Computed values

Task: estimate the DFT-r2SCAN result for Ru-doped Σ5 (001) twist grain boundary in bcc Mo (one solute atom per 0.99 nm²) (remark: this method missed its lab check).
Answer: E_seg at the most favorable segregation site, relative to a substitutional site in bulk Mo (negative if bound) -1.13 eV